First-principles data

According to r2SCAN+rVV10, a surface Al atom (bonded to 3 O, and to Cl of the adsorbate; 0.5 Å above the adsorbate-free surface's top heavy atom) beside reacted GeCl4 (split into Cl3Ge (on Al and O) and Cl (on Al)) on bare α-Al2O3(0001) (coverage 0.73 per nm²) (remark: other products may be lower) has a shortest bond length Al-O of 1.75 Å, a longest bond length Al-O of 1.78 Å and a bond length Al-Cl (to the adsorbate) of 2.14 Å.